Computed values

At the isotropic Eliashberg theory in r2SCAN level, SrCa₃BiTe₃ (space group No. 221) shows an isotropic Eliashberg T_c of 0.0 K.
At the isotropic Eliashberg theory in r2SCAN level, LaPdSi₃ (space group No. 107) (spin-orbit: if heavy) shows an isotropic Eliashberg T_c of 0.5 K. In experiments on LaPdSi3 (I4mm), the superconducting temperature is 2.6 K (BaNiSn3 type).
At the isotropic Eliashberg theory in r2SCAN level, Nb4C3Cl2 (space group P-3m1) (spin-orbit: if heavy) shows an isotropic Eliashberg T_c of 7.1 K.
According to isotropic Eliashberg theory in r2SCAN, AlTi₃Nb₂N₃ (space group No. 123) (spin-orbit: if heavy) has an isotropic Eliashberg T_c of 4.1 K.
At the isotropic Eliashberg theory in r2SCAN level, LaCuGe3 (space group I4mm) shows an isotropic Eliashberg T_c of 1.8 K.
According to Eliashberg theory (on r2SCAN's linear response, with PBEsol's spin-orbit correction), HfZrN₂ (space group No. 194) (spin-orbit: if heavy) has an isotropic Eliashberg T_c of 0.0 K, an anisotropic Eliashberg T_c (r2SCAN, with any spin-orbit correction) of 0.0 K, a total EPC strength of 0.29, an Allen-Dynes logarithmic average frequency ω_ln (r2SCAN, any SOC correction included) of 29.9 meV, a r2SCAN electronic specific heat coefficient γ, including any spin-orbit correction of 1.76 mJ/(mol K²) and a λ⟨ω²⟩ (r2SCAN, with any SOC correction) of 488 meV².
At the isotropic Eliashberg theory in r2SCAN level, Zr₂Mo₂C₃ (space group No. 12) (spin-orbit: if heavy) shows an isotropic Eliashberg T_c of 1.9 K.
According to isotropic Eliashberg theory in r2SCAN, Er2Cu2In (space group P4/mbm) has an isotropic Eliashberg T_c of 1.3 K.